According to DFT-PBE, monoclinic SnSi11 (Cm) has a density of 2.751 g/cm³, a mean distance to the closest neighbouring atom of 2.378 angstrom, an a-axis lattice constant of 13.04 angstrom, a b of 3.929 angstrom, a lattice parameter c of 11.14 angstrom and an angle between the a and c axes of the conventional cell of 115.3 °. At the DFT (r2SCAN) level, Cs4CdPb3Br12 (Im-3m) (+1.2% biaxial strain in the (001) plane) shows a density of 4.549 g/cm³, a mean distance to the closest neighbouring atom of 3.134 angstrom, a shortest Cs–neighbor distance in the first coordination shell of 4.145 angstrom, a largest Cs–ligand distance in the first coordination shell of 4.180 angstrom and a relative change in the (001) interplanar spacing of -0.452 %. At the DFT (r2SCAN) level, orthorhombic HfLaNO2 (Imma) shows a density of 8.687 g/cm³, a mean distance to the closest neighbouring atom of 2.151 angstrom, an a-axis lattice constant of 5.747 angstrom, a b of 8.348 angstrom, a lattice parameter c of 5.792 angstrom and a min. NN distance for Hf of 2.085 angstrom. According to DFT (r2SCAN), cubic HgCsBr3 (Pm-3m) has a density of 5.392 g/cm³, a mean distance to the closest neighbouring atom of 3.037 angstrom, an a-axis lattice constant of 5.610 angstrom and an avg. NN distance at the Hg site (6 neighbors) of 2.805 angstrom. Experimentally, HgCsBr3 (Pm-3m) has a = 5.77 Å (perovskite). According to DFT-PBEsol, orthorhombic PtRu2Ir3Si3 (Amm2) has a density of 14.16 g/cm³, a mean distance to the closest neighbouring atom of 2.360 angstrom, an a-axis lattice constant of 3.766 angstrom, a b of 10.29 angstrom, a lattice parameter c of 6.402 angstrom and a mean first-shell distance at the Ir site of 2.639 angstrom. At the DFT-PBEsol level, cubic trilithium bismuthide (-1.2% (001) biaxial strain) shows a density of 5.255 g/cm³, a mean distance to the closest neighbouring atom of 2.868 angstrom, a shortest Li–neighbor distance in the first coordination shell of 2.868 angstrom, a largest Li–ligand distance in the first coordination shell of 2.868 angstrom and a relative change in the (001) interplanar spacing of 1.420 %. When unstrained Li3Bi (cubic, Fm-3m) is measured, the density is 4.98 g/cm³. At the DFT-PBE level, LiCoO2 (P63mc) shows a density of 4.891 g/cm³, a mean distance to the closest neighbouring atom of 1.968 angstrom, an a-axis lattice constant of 2.838 angstrom, a lattice parameter c of 9.531 angstrom and a min. NN distance for Co of 1.931 angstrom. Experimentally, LiCoO2 (P63mc) has a = 2.806, c = 9.52 Å (O2). Experimentally, LiCoO2 (α-NaFeO2 type, R-3m) has a density of 5.1 g/cm³ (theoretical (X-ray) density). At the r2SCAN+D3(BJ) level, trigonal ordered InSe0.75S0.25 (P-3m1) (P-3m1-ordered, unlike-pair fraction 17%) shows a density of 5.239 g/cm³, a mean distance to the closest neighbouring atom of 2.614 angstrom, an a-axis lattice constant of 3.984 angstrom and a lattice parameter c of 33.58 angstrom.